Simulation summary

When Rb4Ni3RhO8 in Amm2, orthorhombic is calculated with DFT (r2SCAN), the density is 3.92 g/cm³, the energy above competing phases is 59 meV/atom and the cohesive energy is 4.07 eV/atom.
We ran r2SCAN+U on VO2 in Pna21, orthorhombic and found that its density is 4.18 g/cm³ and its energy above competing phases is 72 meV/atom. When VO2 (monoclinic, P21/c) is measured, the density is 4.65 g/cm³ (X-ray density).
When Ca2C6P in R-3m, rhombohedral is calculated with r2SCAN+rVV10, the energy of formation is -0.35 eV/atom.
We ran r2SCAN+D4 on LiYSe2 in R-3m, rhombohedral and found that its energy of formation is -1.97 eV/atom.
We ran DFT (r2SCAN) on PbZrO4 in I41/a, tetragonal and found that its bulk modulus is 172 GPa.
When Ba2PtAlSi2 in P-6m2, hexagonal is calculated with DFT (r2SCAN), the energy of formation is -0.68 eV/atom.
When CaCoF4 in P2/c is calculated with PBE+U, the volume is 13.1 Å³/atom.
We ran DFT (r2SCAN) on Gd2MnOs3 in P63/mmc, hexagonal and found that its energy of formation is -0.26 eV/atom.
We ran DFT (r2SCAN) on CaNiSb in F-43m, cubic and found that its volume is 21.8 Å³/atom.
When Zr5Sn3Si in P63/mcm, hexagonal is calculated with DFT (r2SCAN), the volume is 21.3 Å³/atom.
We ran r2SCAN+U+rVV10 on CrNb2O6 in P42/mnm and found that its volume is 11.1 Å³/atom.
We ran r2SCAN+D4 on H4POBr in Cm, monoclinic and found that its energy of formation is -0.50 eV/atom.
We ran r2SCAN+rVV10 on LiNb(AsO4)2 in C2/m and found that its net moment is 0.00 μB/atom.
When PdSeO3 in P21/m, monoclinic is calculated with hybrid DFT (HSE06), the calculated least direct gap is 3.22 eV.
We ran DFT (PBE) on Li8AlAs in R-3m, rhombohedral and found that its energy of formation is -0.29 eV/atom.
We ran hybrid DFT (HSE06) on half-Heusler LuNiBi and found that its volume is 21.4 Å³/atom.